compound, symmetry, system, functional, result
rhombohedral AlMn4WNbSi, No. 160, -, r²SCAN+rVV10, highest magnetic moment on any atom 1.28 Bohr magnetons; magnetic polarization J 0.23 T; absolute spin polarisation at the Fermi level 99 %; min(E_non-FM) − EFM 11 meV per magnetic atom
orthorhombic Ni3CaSe4, No. 44, -, r²SCAN, highest magnetic moment on any atom 1.27 Bohr magnetons
NiAs-type SnIr, -, (10-10) surface, r²SCAN, specific surface energy 1.32 J/m^2
rhombohedral SnBe4S4, No. 160, -, r²SCAN+rVV10, atomic volume 16.0 Å3/atom